Simulation summary

triclinic Al2BH12Li3 [P1, No. 1]
functional: r²SCAN
electronic contribution to the dielectric constant from r2SCAN: 2.38

tetragonal Br4STl6 [P4/mnc, No. 128]
functional: r²SCAN
electronic contribution to the dielectric constant from r2SCAN: 6.37

Cs2SiF6 [P-3m1]
functional: r²SCAN
electronic contribution to the dielectric constant from r2SCAN: 2.01

CaO2 [C2/c]
functional: r²SCAN
electronic contribution to the dielectric constant from r2SCAN: 3.20

cubic BiCs2F6Tl [Fm-3m, No. 225]
functional: r²SCAN
electronic contribution to the dielectric constant from r2SCAN: 2.80

Ba2AuBi [Fm-3m]
functional: r²SCAN
electronic contribution to the dielectric constant from r2SCAN: 17.37

tetragonal BClF4K2 [P-4m2, No. 115]
functional: r²SCAN
electronic contribution to the dielectric constant from r2SCAN: 1.95

trigonal BrISiY2 [P3m1, No. 156]
functional: r²SCAN
electronic contribution to the dielectric constant from r2SCAN: 11.81

orthorhombic K2Al2Si3O10·2H2O [Fdd2, No. 43]
functional: r²SCAN
electronic contribution to the dielectric constant from r2SCAN: 2.16

LuMgScSe4 [Imma]
functional: r²SCAN
electronic contribution to the dielectric constant from r2SCAN: 6.13

RaBaHf2O6 [P63/mmc]
functional: r²SCAN
electronic contribution to the dielectric constant from r2SCAN: 4.05

triclinic Br6Cu2Sn [P-1, No. 2]
functional: r²SCAN
electronic contribution to the dielectric constant from r2SCAN: 8.16